Simulation summary

Within PBEsol ΔSCF on r²SCAN+rVV10 geometries, an O atom (in CH3AlClO3; bonded to 2 O) of the adsorbed product of the step O-AlMeCl* + O3 → O-AlCl(CH2-OOOH)* (earlier: AlMe2Cl monomer binds at O-H and loses Me as CH4) on (101) face of alpha-cristobalite SiO2 carrying 4.9 hydroxyls per square nanometre as single silanols (areal coverage of 0.61 per square nanometer) (remark: its lab check passed, but had no case like this; the product may have lower forms; less sure, as electrons probably drifted into a level that the hole pulls down) is found to have a core-level O 1s binding energy (from the vacuum level of the adsorbate-free surface, calibrated to one measured line) of 540.99 eV and a core-level O 1s binding-energy shift (relative to the substrate's own line) of 3.05 eV.